{"formula": "an intermediate of the gas-phase insertion TiF4 + GeH2 → Ti(GeH2F)F3", "case": "singlet, with both the old and the new bonds, off the path", "xc": "ωB97X-D3(BJ)", "length of the Ti–F bond that is cleaved in the reaction [Å]": 1.99, "Mayer bond order of the reaction's scissile Ti–F bond": 0.44, "Ti–Ge distance (bond formed in the reaction) [Å]": 2.71, "MBO(Ti–Ge) for the bond formed during the reaction": 0.45, "Ge–F distance (bond formed in the reaction) [Å]": 1.97, "MBO(Ge–F) for the bond formed during the reaction": 0.45}